Crystal & Theory & Remark & Result \\
\hline
tetragonal Sm2O2Te(103) deposited on tetragonal CuGaSe2(101) & r²SCAN+rVV10 with HSE06 band edges & 4f levels left out & valence band offset ΔEv (positive if lower in CuGaSe2) 0.363 eV; conduction band offset ΔEc (positive if lower in CuGaSe2) 1.02 eV \\
P-43m Cu3NbS4(110) on P63mc AlN(11-20) & r²SCAN+rVV10 with HSE06 band edges & - & valence band offset ΔEv (positive if lower in AlN) 0.912 eV; conduction band offset ΔEc (positive if lower in AlN) -2.15 eV \\
Fd-3m C(110) on P63mc AlN(11-20) & r²SCAN+rVV10 with HSE06 band edges & - & valence band offset ΔEv (positive if lower in AlN) 2.13 eV; conduction band offset ΔEc (positive if lower in AlN) 1.79 eV \\
cubic RuSe2(100) deposited on cubic ZnGa2O4(100) & r²SCAN+rVV10 with HSE06 band edges & - & valence band offset ΔEv (positive if lower in ZnGa2O4) 2.60 eV; conduction band offset ΔEc (positive if lower in ZnGa2O4) -0.597 eV \\
tetragonal AgInS2(110) deposited on tetragonal CuInSe2(110), lattice match 2 & r²SCAN+rVV10 with HSE06 band edges & - & valence band offset ΔEv (positive if lower in CuInSe2) -0.612 eV; conduction band offset ΔEc (positive if lower in CuInSe2) 0.100 eV \\
rhombohedral NaTmS2(10-14) deposited on monoclinic Bi2Se3O10(100) & r²SCAN+rVV10 with HSE06 band edges & 4f levels left out & valence band offset ΔEv (positive if lower in Bi2Se3O10) 1.90 eV; conduction band offset ΔEc (positive if lower in Bi2Se3O10) 0.379 eV \\
cubic Ge(110) deposited on α-BaCu2Se2(100) & r²SCAN+rVV10 with HSE06 band edges & - & valence band offset ΔEv (positive if lower in BaCu2Se2) 1.11 eV; conduction band offset ΔEc (positive if lower in BaCu2Se2) 0.0937 eV \\
R-3m NaScO2(0001) on I-42d CuGaSe2(101) & r²SCAN+rVV10 with HSE06 band edges & - & valence band offset ΔEv (positive if lower in CuGaSe2) 0.563 eV; conduction band offset ΔEc (positive if lower in CuGaSe2) 4.99 eV \\